Simulation summary

* clean (110) surface of molybdenum, Mo(CO)6 adsorbed on a full inhibitor layer of pyridine (bound by pyridine → C5H4N* + ½ H2; 4.6 per nm²), 1.54 nm² of surface per supercell: transition-state theory on optB88-vdW//r²SCAN+rVV10 (remark: not checked against measurements; with estimated vibrations) log10 of the molecular desorption rate constant in s⁻¹ at 150 °C 11.0, log10 of the molecular desorption rate constant in s⁻¹ at 250 °C 12.0, log10 of the molecular desorption rate constant in s⁻¹ at 350 °C 12.7